Calculated properties

compound & space group & theory & average volume per atom [Å3/atom] \\
\hline
Fe$_{2}$GaB$_{2}$ & Cmmm, No. 65 & MACE-MPA-0 (machine-learned potential) & 9.0 \\